First-principles data

| Formula | Symmetry | System | experimental value | Theory | Remark | Result |
|---|---|---|---|---|---|---|
| La2FeSnO6 | R-3, No. 148 | Y_La, 1 in every 6 substituted | - | hybrid DFT (HSE06) | not the ground state | substitution energy 0.12 eV |
| BaYLiSe3 | P21/m, No. 11 | - | - | PET-OMAD-S (machine-learned potential) | - | shear modulus (Hill average) 24.39 GPa; Young's modulus (Hill average) 61.17 GPa; highest zone-centre vibration of the computed cell 402.5 cm⁻¹; Poisson's ratio (Hill average) 0.254; longitudinal speed of sound in a polycrystal 3.908 km/s; transverse speed of sound in a polycrystal 2.244 km/s |
| MnGaSi | I4/mmm | (101) surface, 8.7 Å film | - | PBEsol+DMFT | - | calculated band gap 0.00 eV |
| ScZnCrO4 | Imma, No. 74 | - | - | vdW-DF-C09 | - | calculated widest gap near the Fermi level 1.502 eV; calculated gap between filled and empty levels 1.502 eV |
| MoWCl6Br2 | Imm2 | - | - | PET-OMat-S (machine-learned potential) | doubtful: it includes the strain energy of another functional's geometry | energy of formation -0.97 eV per atom |
| MgNiZn11 | P-1, No. 2 | Co_Zn (next to 10 Zn), 1 in every 22 substituted | - | BEEF-vdW | doubtful | substitution energy -0.53 eV |
| SiN2 | Pa-3 | Ag substituting for Si, 1 in 16 | - | hybrid DFT (HSE06) | doubtful: it includes the strain energy of another functional's geometry | substitution energy 9.35 eV |
| Ag2In3 | P4/mbm, No. 127 | (100) face, thickness t = 7.5 Å | - | PET-OMat-S (machine-learned potential) | - | surface energy 0.44 J/m² |
| Ta2W2Mo | R-3m, No. 166 | - | - | DFT-PBEsol | - | density of states within about 0.4 eV of the Fermi level 0.537 states/eV per atom |
| delafossite AgInO2 | - | - | - | DFT-PBEsol | - | shear modulus (Hill average) 31.71 GPa; Young's modulus (Hill average) 87.67 GPa; elastic constant C11 171.4 GPa; elastic constant C12 73.23 GPa; elastic constant C13 90.41 GPa; elastic constant C33 317.5 GPa |
| YAg2Al2 | P4/nmm | - | - | PET-OMAD-S (machine-learned potential) | - | elastic constant C44 45.59 GPa; Poisson's ratio (Hill average) 0.353; longitudinal speed of sound in a polycrystal 4.523 km/s; transverse speed of sound in a polycrystal 2.158 km/s; elastic Debye temperature 269.4 K |
| CsSnS3 | P-1, No. 2 | (110) face, thickness t = 14.4 Å | bulk CsSnS3 (triclinic, P-1): band gap 2.44 eV | HISS | - | calculated smallest direct gap 3.478 eV |
| SrMgZn3O5 | Cm, No. 8 | - | - | MACE-MPA-0 (machine-learned potential) | - | volume 11.9 Å³ per atom |
| NaAg2AlF6 | R-3 | neutral Li interstitial, 30-atom cell | - | hybrid DFT (HSE06) | doubtful | calculated widest gap near the Fermi level 3.635 eV |
| ZrRhCuSi2 | I-4m2 | - | - | DFT (LDA) | - | density of states within about 0.4 eV of the Fermi level 0.492 states/eV per atom |
| Hf2RuGe2 | P4/mbm, No. 127 | - | - | DFT (r2SCAN) | - | density of states within about 0.2 eV of the Fermi level 0.289 states/eV per atom |